Within the Wannier-Mott model (on r2SCAN's masses and permittivity), Al3Zn3N5 (space group No. 160) is found to have an exciton binding energy Eb (Wannier–Mott model) of 0.056 eV and a Wannier-Mott exciton radius of 22.7 angstrom.
ThTeS (space group No. 160) was studied in the Wannier-Mott model (on r2SCAN's masses and permittivity), where its exciton binding energy Eb (Wannier–Mott model) equals 0.107 eV and its Wannier-Mott exciton radius equals 7.9 angstrom.